an orthorhombic (Pca2_1) HfO2(001) ferroelectric capacitor with W(110) electrodes at zero bias (8 cation planes thick, bcc W strained to fit the film, abrupt single-domain model, polarization counted from cubic fluorite, with 1/2 O added for each outermost cation at its top interface, polarized away from the top interface) was studied in PBEsol on r2SCAN+rVV10 geometries (remark: not checked against measurements; includes any change in the interface's reconstruction), where its uncorrected ΔEox (stoichiometric → oxidised interface, vs. O2 at 0 K) equals -3.92 eV per O added.